Calculated properties

[PBEsol on HSE06 geometries] 4H-SiC (P63mc), C-site B paired with Si-site Ge, 4H polytype, charge +1, spin 1, on the hexagonal site of Si and the quasi-cubic site of C, about C1 symmetry, nucleus: Si with 3 C at 1.87 to 1.89 Å and 1 B at 1.99 Å, 1.99 Å from the atom with the most spin (remark: the ground state is unsure): Voronoi spin population of the atom = 0.070 electrons
[RPBE] substitutionally Sc-doped Σ5 (310)[001] symmetric tilt GB in fcc Cu, 0.20 nm² of GB area per Sc atom, stretched perpendicular to the GB plane at 0 K, in-plane lattice parameters fixed, bicrystal of 40 sites, 3.6 Å minimum width, GBs 12 Å apart, strain measured from the undoped bicrystal length, tension taken as positive (remark: not fully relaxed): σ_n at ε = 23.25% = 10.6 GPa, σ_n at ε = 24% = 9.9 GPa
[rev-vdW-DF2] adsorbed layer of NH2 on Al-terminated NiAl(100), cell cross-section 1.0 nm^2 (remark: the surface itself rearranges; at best metastable in rev-vdW-DF2): work function Φ at 13.1 nm⁻² = 2.51 eV, Δq_Bader per adsorbate (mean, negative for electron gain) at 13.1 nm⁻² = -0.85 e
[r2SCAN+rVV10] (100) face of β-ZrF4, ligand transfer F* + CH3COCl → Cl* + CH3COF, which hands Cl to a top Zr atom (originally bonded to 6 F), 1.54 nm^2 surface supercell (remark: not checked against measurements): adsorption energy of the unreacted molecule (negative = exothermic) = -1.31 eV, ΔE_rxn (separated reactants → separated products) = 0.09 eV, energy of the adsorbed products relative to the separated reactants, before desorption = -0.43 eV, E_des of the gaseous product = 0.52 eV
[DFT-LDA] monolayer PtSSe on monolayer PtSe2, S-Pt-Se from the bottom, in the stacking halfway between AbC AcB and AbC BaC, bottom-up stacking notation, uppercase anions, strained into a commensurate 1×1 cell (remark: not checked against measurements): ΔE vs. AbC AcB stacking = 26.63 meV per unit cell, d_int (distance between the layers' facing atomic planes) = 2.731 Å, electrostatic potential jump from the vacuum below to the vacuum above = 434.3 mV
[LAK on r2SCAN geometries] MgZnO2 in space group Pmc2₁ doped to 2.6×10²¹ cm⁻³ with Ce on the Mg sublattice (12.5% of sites), ordered alloy phase, periodic dopants in the neutral charge state, undoped r2SCAN lattice vectors, spin-orbit effects omitted (remark: not checked against measurements; the mass is rough, as the band is strongly mixed): band velocity renormalization v/v_undoped at the Fermi surface (corrected for Brillouin-zone folding) = 0.83
[binary-encounter-Bethe (BEB) theory on G0W0 levels//ωB97X-D3(BJ)] gaseous SnClBr3, name: tribromochlorotin (remark: not checked against measurements): total electron-impact ionization cross section at 100 eV = 17.8 Å², total electron-impact ionization cross section at 200 eV = 13.2 Å², total electron-impact ionization cross section at 500 eV = 7.37 Å², total electron-impact ionization cross section at 1000 eV = 4.36 Å²
[HSE06 on r2SCAN geometries] amorphous mixed oxide of indium, gallium and zinc in the atomic proportions 2:3:1, In atom (bonded to 5 O; to 6 O without the defect; 3.02 Å from the defect) at interstitial H (charge -1; as a hydroxyl; nearest metals Zn at 2.3 Å, Zn at 2.4 Å, In at 2.6 Å, Ga at 2.6 Å and Ga at 2.7 Å) (remark: such values missed their lab check, which had only other elements; a learned potential made the glass; metals trap two of the electrons, and in HSE06 such forms are almost never as stable as charge +1; includes a lasting rearrangement of the glass): ¹¹⁵In NQCC (C_Q) = 216 MHz
[r2SCAN+rVV10] bulk CuCl (F-43m), etch reaction CuCl(s) + H2O(g) → Cu(OH)(g) + HCl(g): energy of the overall reaction per atom removed = 3.92 eV
[RPBE//rev-vdW-DF2] SiCl3N(CH3)2/HfSi(210) (Si termination, lattice parameters b < c < a) (remark: the same calculation in rev-vdW-DF2 missed its lab check): ΔE_ads (negative for stable adsorption) = 0.42 eV, formation energy with gas-phase CH4, NH3, SiH4, HCl and H2 molecules as reference = 0.24 eV
[HSE06+D3(BJ)] W vacancy (V_W) close to the interface between amorphous Al2O3 and the underlying monolayer WSe2, 3.2 Å from interface 2 on the monolayer WSe2 side, 6-fold Se-coordinated site (remark: one site in one model; one charge is only metastable; includes a wider rearrangement of the stack; the carrier is trapped on other atoms nearby; not converged with the cell's size; a broken-symmetry spin state; this method missed its lab check): Franck–Condon level for the -3 → -4 charge change, measured up from the VBM of monolayer WSe2 = 2.08 eV, relaxation energy after the vertical transition from charge -3 to -4 = 0.13 eV, Franck–Condon level for the -4 → -3 charge change, measured up from the VBM of monolayer WSe2 = 1.76 eV, relaxation energy after the vertical transition from charge -4 to -3 = 0.19 eV, configuration coordinate displacement ΔQ for the -3/-4 transition = 3.2 amu^½ Å
[r2SCAN with semicore states] amorphous In-Ga oxide (In:Ga = 2:1), In atom (bonded to 5 O at 2.08 to 2.29 Å), defect-free, quenched sample 7 (remark: such values missed their lab check, which had only other elements; a learned potential made the glass): ¹¹⁵In NQCC (C_Q) = 280 MHz